DFT results

[r2SCAN with semicore states] a-In-Ga-O (cation ratio In:Ga = 1:5), Ga atom (bonded to 4 O at 1.84 to 1.94 Å), defect-free, quenched sample 2 (remark: such values missed their lab check; a learned potential made the glass): C_Q(⁷¹Ga) = 13.9 MHz
[r2SCAN+rVV10] CH4 on the clean bixbyite In2O3(111) surface, coverage 0.56 per nm², intact: minimum nonbonded C(ads)···In(surf) distance = 3.25 angstrom, maximum change in C–H bond length upon adsorption = 0.006 angstrom
[B2GP-PLYP-D3(BJ)//ωB97X-D3(BJ)] the gas-phase dissociation ZnMe2(thf) → ZnMe(thf) + CH3, thf: tetrahydrofuran (remark: not checked against measurements): bond strength (BDE, 0 K) = 3.13 eV
[r2SCAN] W replacing Si at the (103)[010] STGB in C11b WSi2, one antisite atom per 1.00 nm² (remark: not checked against measurements): change in interfacial cohesion per antisite atom from the Rice-Wang thermodynamic model (negative = embrittling), antisite atom relaxed to its most stable site on either fracture surface = -0.81 eV, change in W_sep per unit area, antisite at its most stable site on whichever fracture surface it prefers = -0.13 J/m^2, antisite segregation energy to the free surface relative to a substitutional site in bulk WSi2, most stable site on either fracture surface (negative if bound) = -2.77 eV
[HSE06] N atom with a dangling bond and two back bonds to Si near the boundary between nitridated SiO2 and the (110) Si substrate, 0.3 Å into the amorphous SiO2 from interface 2, total charge +1, reaction: N-H + H in a bond of the channel → bare N + H2 (remark: one path at one site in one model; the atom ends bonded to another, not bare; not checked against measurements): ΔE = E_final − E_initial = 0.55 eV
[B2GP-PLYP-D3(BJ)//ωB97X-D3(BJ)] gas-phase dissociative ionization e⁻ + Si(GeH3)(OMe)3 → Si(OMe)3⁺ + GeH3 + 2 e⁻ (remark: not checked against measurements): thermodynamic energy threshold E_thr at 0 K = 9.31 eV
[HSE06] wurtzite CdS, chromium at an interstitial site: shortest Cr–S bond length, q = +2 = 2.55 angstrom, shortest Cr–S bond length, q = +1 = 2.48 angstrom
[r2SCAN] polar orthorhombic ZrO2 (space group 29) with cation-site Y at 6.25% and compensating O vacancies on 1.56% of the O sublattice, (111) film at -2% biaxial strain, one quasi-random Zr30Y2O63 cell, single domain, axis 1 the long one and 3 along the polarization as counted from fluorite (remark: not checked against measurements): clamped-film piezoelectric coefficient d33,f along the film normal = -4.00 pm/V
[transition-state theory on HSE06-D3(BJ)//r2SCAN+rVV10] methylated amorphous SiO2 (a model of SiOCH), with 2.8 Si-CH3 and 1.4 OH per nm², reaction O-H* + SiMe2(C2H4CF3)(NMe2) → O-SiMe2(C2H4CF3)* + HNMe2 (SiMe2(C2H4CF3)(NMe2) = (dimethylamino)dimethyl(3,3,3-trifluoropropyl)silane), 1.45 nm² cell, gas at 10 Pa (remark: r2SCAN+rVV10 missed its lab check on sticking probabilities; one patch of a glass that a learned potential made; the slab may have a lower form): log10(net TOF / s⁻¹) at 150 °C, without competing reactions = -0.3, log10(net TOF / s⁻¹) at 250 °C, without competing reactions = -0.9, log10(net TOF / s⁻¹) at 350 °C, without competing reactions = -1.3, log10(net TOF / s⁻¹) at 450 °C, without competing reactions = -1.6
[LAK + Landauer transport] Ni at the Σ3 (111)[1-10] symmetric tilt grain boundary in bcc W, interstitial, 2.87 solute atoms per nm² (remark: the same calculation in r2SCAN missed its lab check on pure metals' clean boundaries; may not be converged): impurity-induced excess boundary resistance (resistance × area) = -0.46 fΩ m², ASR (area-specific resistance) = 1.22 fΩ m², average electron reflection coefficient = 47.2 %, areal Landauer conductance = 0.3885 ×10¹⁵ S/m²
[r2SCAN] a-InGaZnO4 cooled at a rate of 3 × 10¹² K/s, Ga atom (neighbours O at 1.82, 1.85 and 1.94 Å; nearest metal Zn at 2.84 Å; 1.83 Å from the defect) with the most spin in its sphere at an O vacancy holding one H (charge 0; as H on metal; the missing O was bonded to 1 In, 1 Ga and 2 Zn; nearest metals Ga at 1.8 Å, Zn at 2.1 Å, In at 2.4 Å, Zn at 2.5 Å and Ga at 3.5 Å) (remark: not checked against measurements; a learned potential made the glass; it may ionize in a larger cell; this method's Ga and In couplings were 30 to 70% too small in two measured radicals; the isotropic part lacks core polarization; this form is never the stable one in HSE06): a_iso for ⁶⁹Ga = 1575 MHz, ⁶⁹Ga principal hyperfine coupling (smallest in magnitude) = 1511 MHz, intermediate-magnitude principal component of the gallium-69 hyperfine interaction = 1513 MHz, largest-magnitude principal value of the ⁶⁹Ga hyperfine tensor = 1702 MHz
[ωB97X-D3(BJ)] gaseous Sc(NH2)2⁺, singlet, cation of: diamidoscandium: centre-to-ligand Sc–N distance = 1.905 angstrom, N–Sc–N valence angle = 112 deg
[RPBE on r2SCAN geometries] Ru (P63/mmc), Ni on Ru's site at the coherent twin boundary on (10-11) (remark: not checked against measurements): segregation energy E_seg at the fault-plane site with the smaller atomic volume, negative if segregation is favourable = -0.364 eV
[ωB97M-V//r2SCAN+rVV10] ZrCp(NMe2)3 adsorbed on chlorinated monoclinic HfO2(-111), with 2.3 terminal Cl and 6.9 bridging Cl per nm², coverage 0.76 per nm², intact (remark: not checked against measurements): adsorption energy E_ads (negative = exothermic) = -0.85 eV
[r2SCAN+rVV10] AlN(10-10), with one F on each top Al and one H on each top N, after replacing 3.2 N per nm² by 3 F each, reaction N(surface) + 3/2 F2(g) → 3 F(surface) + 1/2 N2(g), 0.93 nm² cell (remark: not checked against measurements; a rebuilt layer, which a real surface needn't reach): coverage-averaged reaction energy, 0 → this coverage = -10.23 eV
[r2SCAN + transition-state theory] oxygen vacancy in amorphous mixed In–Zn oxide, metal ratio In:Zn = 1:5, 150-atom sample no. 5 (remark: a learned potential made the glass; not checked against measurements): E_a(D) of the defect (q = +2, 100–400 °C) = 1.27 eV, log10 of the Arrhenius prefactor of the diffusivity in cm²/s for charge +2 between 100 and 400 °C = -0.7
[PBE0-D3(BJ)/SMD//B3LYP-D4 with no outer waters] the aqueous conversion of [Ti(C6H4O2)2(H2O)2] (distorted octahedral, singlet, ligand bound by 4 phenolic O) to [Ti(C6H4O2)(C6H5O2)(OH)(H2O)] (octahedral, singlet, ligand bound by 3 phenolic O and 1 phenolic OH, protonated at coordinated phenolic O), balanced by liquid water; ligand, in any protonation state: catecholate (remark: not checked against measurements): standard Gibbs energy change at 25 °C = -0.2 kJ/mol
[r2SCAN+rVV10] Si4O5N2 (amorphous), reaction Si-O + H2O → Si-OH + H-O of one molecule with one Si-O bond, at one 1.65 Å bond picked for a low transition state, with the attacked Si bonded to 2 O and 2 N, and the leaving O to 2 Si at an angle of 91° to the bond, with the molecule beside it, before it reacts (remark: a learned potential made the glass): Bader atomic charge Q of the attacked silicon centre = 3.19 e, atoms-in-molecules (AIM) net charge of the leaving oxygen = -1.62 e, Bader charge on the O atom of the molecule = -1.39 e, net Bader charge on the transferring H = 0.65 e
[harmonic transition-state theory on optB88-vdW//rev-vdW-DF2] the reaction BO* → B* + O* on Rh(111) (remark: the same calculation in rev-vdW-DF2 missed its lab check on barriers): 200 °C forward rate constant, log10(k/s⁻¹) = -12.9, 300 °C forward rate constant, log10(k/s⁻¹) = -8.7, 400 °C forward rate constant, log10(k/s⁻¹) = -5.7, lg(k_rev/s⁻¹) at 300 °C, site-normalised, unit coverages = 2.7
[a mean-field microkinetic model on RPBE//rev-vdW-DF2 (worse than guessing on published processes)] thermal ALD of Mo on Mo(110) from MoF5, then AlH3(N(CH3)3), doses: 10 Pa for 2 s then 100 Pa for 10 s, with 5 s purges (remark: this model missed its lab check; some by-products' volatility is assumed; saturation is unsure, as dense layers rebuild the surface; the cycles deposit an excess of the co-reactant's metal, off the film's composition, with solid Mo2C favoured; the co-reactant alone keeps depositing its own metal): net GPC (Mo, 300 °C) = 11 atoms/nm², net GPC (Mo, 400 °C) = 18 atoms/nm²
[HSE06 on r2SCAN geometries] extra Rb atom in fluorosilicate glass (SiOF) with 7% F, charge +1, Fermi level at mid-gap, mean over cells' lowest sites (remark: not checked against measurements; the glass is a bond-switching model): solution energy referenced to the isolated Rb atom = -3.47 eV
[r2SCAN] a-In-Zn-O (cation ratio In:Zn = 5:1), O atom (bonded to 3 In; 3.49 Å from the defect) at an O vacancy (charge +2; the missing O was bonded to 3 In and 1 Zn; nearest metals Zn at 2.5 Å, In at 2.6 Å, In at 2.7 Å, In at 2.7 Å and In at 3.0 Å) (remark: such values missed their lab check; a learned potential made the glass): ¹⁷O quadrupolar coupling constant C_Q = 4.02 MHz, electric field gradient asymmetry parameter = 0.70
[ωB97M-V/C-PCM//B3LYP-D4] Ge-H oxidation step for SiGe in aqueous PAA (peracetic acid) modeled with the Ge(GeH3)2(SiH3)-H cluster, 3 further explicit waters, etchant at 1 mol/L, one-step oxidation (remark: this method missed its lab check; B3LYP-D4 and ωB97M-V disagree, so the saddle may be misplaced; probably too high, as this functional overestimates saddles with a long O-O bond; ωB97M-V's barriers for Ge and SiGe are far above those from measured etch rates): overall free-energy barrier ΔG‡ (25 °C, largest climb from the reactants or any earlier minimum) = 140.3 kJ/mol, decadic logarithm of the Eyring–Polanyi rate per bond in s⁻¹ at 25 °C with etchant at 1 mol dm⁻³ = -11.8
[r2SCAN + harmonic transition-state theory] NbC (Fm-3m), H migration by the interstitial mechanism, no tunneling (remark: not checked against measurements; the barrier differs much at the rougher settings that chose the path; most of the impurity would be trapped at vacancies, so a measured diffusivity would be lower): ratio of the diffusion coefficient of deuterium to that of hydrogen at 100 °C = 0.29, ratio of the diffusion coefficient of deuterium to that of hydrogen at 400 °C = 0.49, ratio of the diffusion coefficient of deuterium to that of hydrogen at 800 °C = 0.60
[PBEsol] Ag solute at the Σ5(210)[001] STGB in fcc Cu, one solute atom per 0.86 nm² (remark: the same calculation in r2SCAN missed its lab check): minimum segregation energy over all sites, relative to a substitutional site in bulk Cu (negative if bound) = -0.57 eV
[HSE06 on r2SCAN geometries] CSi (P63mc, no. 186), P_C at a single Shockley stacking fault (1SSF) of type (4,2) on (0001), 6H polytype, Zhdanov numbers counted towards the Si face, charge +1 (remark: not checked against measurements): dopant segregation energy at the site closest to the fault plane, taken from the side of the polar fault with the lower dopant energy, negative values meaning segregation is favored = 0.079 eV, dopant segregation energy at the most favorable site near the fault, taken from the side of the polar fault with the lower dopant energy, negative values meaning segregation is favored = -0.038 eV
[LAK + Landauer transport] Ru substituting for Al at the Σ5 (210)[001] symmetric tilt grain boundary in L12 Al3Sc, 0.89 solute atoms per nm² (remark: the same calculation in r2SCAN missed its lab check on pure metals' clean boundaries; may not be converged): impurity-induced excess boundary resistance (resistance × area) = 0.67 fΩ m², ASR (area-specific resistance) = 2.24 fΩ m², average electron reflection coefficient = 56.2 %, areal Landauer conductance = 0.2514 ×10¹⁵ S/m²
[HSE06 on r2SCAN geometries] GaP (P63mc), inversion domain boundary of the type IDB* on (10-10) (remark: not checked against measurements): fault energy per unit area = 245 mJ/m²
[scalar-relativistic ωB97M-V] two-atom system of uncharged Ni and Sn in free space, lowest electronic state found, head-on collision, by centre-of-mass energy (remark: not checked against measurements): minimum interatomic separation R_min in a collision at 1 eV = 1.857 angstrom, minimum interatomic separation R_min in a collision at 3 eV = 1.753 angstrom, minimum interatomic separation R_min in a collision at 10 eV = 1.574 angstrom, minimum interatomic separation R_min in a collision at 30 eV = 1.355 angstrom, minimum interatomic separation R_min in a collision at 100 eV = 1.097 angstrom, minimum interatomic separation R_min in a collision at 300 eV = 0.859 angstrom
[LDA] w-ZnO with 4.17% In and 2.08% compensating vacancies on the cation sublattice, stress-free, one quasi-random Zn45In2O48 cell, single domain (remark: the same calculation in r2SCAN+rVV10 missed its lab check; the gap is narrow, which makes responses unsure): piezoelectric tensor component d33 = 21.5 pm/V, piezoelectric tensor component d31 = -8.6 pm/V, piezoelectric tensor component d15 = -14.5 pm/V, d33,f (clamped film, along c) = 11.25 pm/V
[r2SCAN] amorphous In-Ga-Zn oxide (In:Ga:Zn = 3:1:2), In atom (neighbours O at 2.13, 2.18, 2.19 and 2.41 Å; H at 1.77 Å; nearest metal Zn at 3.23 Å; 1.77 Å from the defect) at an O vacancy holding one H (charge -1; as H on metal; the missing O was bonded to 2 In and 1 Ga; nearest metals In at 2.0 Å, In at 2.3 Å, Ga at 2.4 Å, Ga at 3.0 Å and Zn at 3.5 Å) (remark: not checked against measurements; a learned potential made the glass; metals trap two of the electrons, and in HSE06 such forms are almost never as stable as charge +1; without the cell's charged background, about 0.2 eV higher per unit of positive charge; with the core hole its sign may differ): initial-state In 1s core-level shift (CLS) from the mean In binding energy in the defect-free film = 0.36 eV, initial-state ΔBE(In 1s) vs. the same atom without the defect = 0.22 eV
[RPBE on rescaled rev-vdW-DF2 geometries] Cl in place of one Si atom 1.4 Å below the Si-terminated NiSi2(111) surface, Cl relaxes off the site (remark: the same calculation in rev-vdW-DF2 missed its lab check on pure metals; metastable, as the impurity lies over 1 eV lower away from the site): substitution energy of Cl for Si (Cl referenced to gas-phase HCl minus ½ H2, Si to solid Si) = 3.41 eV, E_seg (vs. equivalent site 4.6 Å deep, negative when this site is preferred) = -0.04 eV